Calculated properties

| Formula | Space group | Case | Functional | Remark | Reciprocal of the direction-averaged inverse hole effective mass [m_0] |
|---|---|---|---|---|---|
| C4 Hf1 Si3 | P3m1 | - | DFT-LDA | doubtful | 0.697 |
| Li2 N2 O3 S3 | C2 | uniaxially strained by +1% along [100] | DFT-LDA | doubtful | 1.882 |